First-principles data

Formula	Symmetry	Case	Functional	Remark	Result
Si2H6 adsorbed on the bare (111) facet of Cu	-	coverage 1.14 per nm², intact	r2SCAN+rVV10	partly dissociated, with a bond stretched by over 18%; at best metastable, as a reacted form is lower in r2SCAN+rVV10	Φ(with adsorbate) − Φ(without adsorbate) -0.45 eV
Rh3LaSi2	P6/mmm, no. 191	r2SCAN structure	HSE06 + Boltzmann transport with a constant mean free path	the same calculation in r2SCAN missed its lab check; so anisotropic that a polycrystal's value can lie far from the mean	apparent carrier density 1/(e·abs(⟨RH⟩)) at 295 K 1.23 ×10²² cm⁻³; Hall mobility μH at 295 K per nanometer of mean free path 2.67 cm2/V·s